Q³ α-cristobalite SiO2(101) surface (4.9 SiOH nm⁻²), band of the rock of CH3 bonded to Si (the highest in wavenumber of 3 such; 3 modes per cell) at the reacting site before the step O-SiMe3* + MoO2Cl2 → O-MoO2Cl* + SiMe3Cl (earlier: SiMe3(NMe2) binds at O-H and loses NMe2 as HNMe2), 1.6 nm² supercell | DFT-PBEsol (remark: not checked against measurements) | infrared intensity (per cell, field normal to the surface) 40 km/mol
a-Si3N4 with 4.3 NH2 sites/nm² and 4.3 NH sites/nm², band of the rock of CH3 bonded to Si (mixed with the wag of NH2 bonded to Si; the 4th highest in wavenumber of 4 such; one mode per cell) at the reacting site after the step N-H* + SiMe3(NMe2) → N-SiMe3* + HNMe2, 1.2 nm² supercell | rev-vdW-DF2 (remark: not checked against measurements; one small patch, and a learned potential made the glass; the product may have lower forms) | infrared intensity (per cell, field normal to the surface) 1.4 km/mol
amorphous InGaZnO4 with 6.9 OH per nm², band of the umbrella of CH3 bonded to Ga (2 modes per cell) at the reacting site before the step O-GaMe2* + H2O → O-GaMe(OH)* + CH4 (earlier: GaMe3 binds at O-H and loses Me as CH4), 1.2 nm² cell | rev-vdW-DF2 (remark: not checked against measurements; one small patch, and a learned potential made the glass) | infrared intensity (per cell, field normal to the surface) 1.7 km/mol
dimerized Si(100)-(2×1) slab with one Si–OH and one Si–H bond per dimer (all Si–OH on the same side of the row), band of the O-H stretch of hydrogen-bonded OH bonded to Si (one mode per cell) at the reacting site before the step O-H* + O-MoO2Cl* → (O)2MoO2* + HCl (earlier: MoO2Cl2 binds at O-H and loses Cl as HCl), 1.2 nm² supercell | DFT-PBEsol (remark: not checked against measurements; another conformer than in r2SCAN+rVV10; rough, from few k-points) | infrared intensity (per cell, summed over both in-plane directions) 960 km/mol
clean (-111) surface of HfO2 in the monoclinic phase, band of the C-H stretch of CH3 bonded to Si (one mode per cell) at the reacting site after the step SiMe2(NMe2)2 → SiMe2(NMe2)* + NMe2*, 1.3 nm² supercell | DFT-PBEsol (remark: not checked against measurements; the product may have lower forms; rough, from few k-points) | infrared intensity (per cell, summed over both in-plane directions) 25 km/mol
pristine rutile TiO2(110) surface, band of the symmetric Mo-O stretch of O bonded to Mo and two Ti (mixed with the Mo-O stretch of O bonded to Mo and Ti; one mode per cell) at the reacting site after the step MoO2Cl2 → MoO2Cl* + Cl*, 1.1 nm² supercell | r²SCAN+rVV10 (remark: not checked against measurements; the product may have lower forms; less sure, as it couples to atoms that were held) | infrared intensity (per cell, field normal to the surface) 39 km/mol
bare Mo(110), band of the antisymmetric Si-C stretch of CH3 bonded to Mo and Si (one mode per cell) at the reacting site before the step F* + SiMe3* → SiMe3F (earlier: SiMe3F dissociates at its bond to F), 1.1 nm² cell | DFT-PBEsol (remark: not checked against measurements) | infrared intensity (per cell, field normal to the surface) 0.0 km/mol
Ru(0001) with hcp-site O at one-quarter-monolayer coverage in a (2×2) arrangement, band of the umbrella of CH3 bonded to N (mixed with the antisymmetric deformation of CH3 bonded to N; 8 modes per cell) at the reacting site after the step Ti(NMe2)4 → Ti(NMe2)3* + NMe2*, 1.0 nm² supercell | DFT-PBEsol (remark: not checked against measurements; the product may have lower forms) | infrared intensity (per cell, field normal to the surface) 1.0 km/mol
OH-terminated α-Al2O3(0001) with 15.3 bridging OH nm⁻², band of the O-H stretch of hydrogen-bonded OH bonded to two Al and Zn (the higher in wavenumber of 2 such; one mode per cell) at the reacting site after the step O-SiMe3* + ZnEt2 → O-ZnEt* + SiMe3Et (earlier: SiMe3(NMe2) binds at O-H and loses NMe2 as HNMe2), 1.4 nm² supercell | DFT-PBEsol (remark: not checked against measurements; another conformer than in r2SCAN+rVV10; the product may have lower forms; rough, from few k-points) | infrared intensity (per cell, summed over both in-plane directions) 820 km/mol
clean 2×1-reconstructed Ge(001) surface, band of the Si-H stretch of SiH2 bonded to C and Ge (2 modes per cell) at the reacting site after the step SiH3CH3(g) → SiH2CH3* + H* (at the two atoms of one dimer (bare Ge and bare Ge)), 2.6 nm² supercell | r²SCAN+rVV10 (remark: not checked against measurements; the product may have lower forms) | infrared intensity (per cell, field normal to the surface) 25 km/mol